Simulation summary

Crystal; System; Theory; Remark; Percentage contribution of vanadium to the conduction band minimum (CBM) [%]; Conduction band edge spin splitting (minority minus majority) [eV]
diamond-cubic Ge (Fd-3m) with 3.12% of its atoms replaced by V (1.4×10²¹ cm⁻³); neutral dopants in a periodic supercell, undoped r2SCAN lattice parameters, without SOC, CBM taken at L; LAK on r2SCAN geometries; not checked against measurements; 3.9; 0.030